Formula  Space group  Case  Theory  Remark  E_f [eV]
B3NPAs  Cm  neutral N-on-As antisite, 24-atom cell, from the pure elements  DFT (r2SCAN)  -  -0.51
SrSe₂  C2/c, #15  neutral interstitial Sr, supercell size: 24 atoms, chemical potential limit: Se-rich  DFT (r2SCAN)  -  3.54
NbRbFr₂Te₄  I4̄2m, #121  neutral antisite Rb on the Fr sublattice, 32-atom supercell, referenced to the pure elements  DFT (PBEsol)  -  -0.03
Ga₂PdPt₃Y₂  P3m1, #156  neutral interstitial Ga, 32-atom supercell, referenced to the pure elements  DFT (r2SCAN)  -  0.15
PdNbGe  P6̄2m, #189  neutral Ge monovacancy (next to 6 Nb and 3 Pd), 27-atom supercell, referenced to the pure elements  DFT (r2SCAN)  -  2.78
Hf4Zr3N7  C2/m  neutral Zr-on-Hf antisite (site 2 of 2), 42-atom cell, from the pure elements  PET-OMAD-S (machine-learned potential)  -  -0.03
GaNbTiC  P6₃mc, #186  neutral interstitial Ga, 32-atom supercell, referenced to the pure elements  DFT (PBEsol)  -  1.29
PdSrPO₅  C2/c, #15  neutral O monovacancy (site 3 of 3), 32-atom supercell, referenced to the pure elements  MACE-MPA-0 (machine-learned potential)  -  3.35
SnZr₄C₂Sb  P6̄m2, #187  neutral H interstitial defect, 32-atom supercell, referenced to the pure elements  r2SCAN+SOC  -  0.43
InPt₂Hf₂Sb  Fdd2, #43  neutral In monovacancy, 24-atom supercell, referenced to the pure elements  MACE-MPA-0 (machine-learned potential)  -  2.63
Ni₆PtGe  P6̄m2, #187  neutral Ni monovacancy (site 2 of 2), 24-atom supercell, referenced to the pure elements  PET-OMat-S (machine-learned potential)  -  1.02
Ti₅NbSi₆  Immm, #71  neutral antisite Nb on the Ti sublattice (site 1 of 3), 24-atom supercell, referenced to the pure elements  GAM  doubtful: it includes the strain energy of another functional's geometry  0.10
CsZnInCl6  P312  neutral F interstitial, 27-atom cell, from the pure elements  DFT (LDA)  doubtful: it includes the strain energy of another functional's geometry  -1.21
Zr₄ZnC₂Bi  P6̄m2, #187  neutral antisite Zr on the Bi sublattice, 32-atom supercell, referenced to the pure elements  r2SCAN+D3(BJ)-ATM  doubtful: it includes the strain energy of another functional's geometry  1.14
ordered In₀.₈₇₅Al₀.₁₂₅Sb  Amm2, #38  neutral Sb monovacancy (site 4 of 4), 32-atom supercell, referenced to the pure elements  DFT (r2SCAN)  -  2.99
Sn₃CaSe₄  Cmmm, #65  neutral Sn monovacancy (site 2 of 2), 32-atom supercell, referenced to the pure elements  PET-MAD-S 1.6 (machine-learned potential)  -  0.61
Ag₄LaMg₂Ca  R3̄m, #166  neutral antisite Mg on the La sublattice, 32-atom supercell, referenced to the pure elements  vdW-DF2  doubtful: it includes the strain energy of another functional's geometry  0.18
Ba2SnGe  P21/m  neutral Ba vacancy (next to 8 Ba, 3 Ge and 4 Sn), 32-atom cell, from the pure elements  rev-vdW-DF2  doubtful: it includes the strain energy of another functional's geometry  2.25
Bi2Sb2SeTe5  C2/m  neutral F interstitial, 30-atom cell, from the pure elements  SOGGA11  doubtful: it includes the strain energy of another functional's geometry  -1.47
Ga₂In₃ScN₆  P3m1, #156  neutral antisite Sc on the Ga sublattice (site 1 of 2), 36-atom supercell, referenced to the pure elements  PET-OMat-S (machine-learned potential)  -  -2.62
ordered Sn₀.₅Ge₀.₂Si₀.₃  Imm2, #44  neutral antisite Sn on the Ge sublattice (site 2 of 2), 30-atom supercell, referenced to the pure elements  DFT (r2SCAN)  -  0.02
ZnRh₂Hf  P4/mmm, #123  neutral Hf monovacancy, 32-atom supercell, referenced to the pure elements  BEEF-vdW  doubtful: it includes the strain energy of another functional's geometry  3.23
ordered Ga₀.₇₅Al₀.₂₅As  R3m, #160  neutral antisite Ga on the Al sublattice (site 2 of 2), 48-atom supercell, referenced to the pure elements  PET-OMAD-S (machine-learned potential)  -  0.24
Mo₃TiZr₂N₆  P312, #149  neutral antisite Ti on the Mo sublattice (site 1 of 3), 36-atom supercell, referenced to the pure elements  r2SCAN-L  doubtful: it includes the strain energy of another functional's geometry  -2.35
TiMo5Al2  P-4m2  neutral Ti vacancy, 32-atom cell, from the pure elements  DFT (PBEsol)  -  3.97
La2Pt3Zn4In  P-4m2  neutral La interstitial, 30-atom cell, from the pure elements  PET-OMat-S (machine-learned potential)  -  2.79
PdPt₅  P4/mmm, #123  neutral B interstitial defect, supercell size: 24 atoms, chemical potential limit: Pt-rich  GAM  doubtful: it includes the strain energy of another functional's geometry  -0.31
GeSi13C2  Cm  neutral Si vacancy (site 8 of 10), 32-atom cell, from the pure elements  SG4  doubtful: it includes the strain energy of another functional's geometry  1.68
ordered InP₀.₂₅As₀.₇₅  R3̄m, #166  neutral In monovacancy (next to 6 As), 32-atom supercell, referenced to the pure elements  hybrid DFT (HSE06)  doubtful: it includes the strain energy of another functional's geometry  2.10
IrVO₅  C2/c, #15  neutral O monovacancy (site 2 of 3), 28-atom supercell, referenced to the pure elements  hybrid DFT (HSE06)  doubtful: it includes the strain energy of another functional's geometry  3.17
HfSn2GeO8  Cm  neutral Hf interstitial, 36-atom cell, from the pure elements  hybrid DFT (HSE06)  doubtful  -4.21
Y₄SiSeS₂  P2/m, #10  neutral S monovacancy (site 2 of 2), 32-atom supercell, referenced to the pure elements  DFT (PBEsol)  -  4.36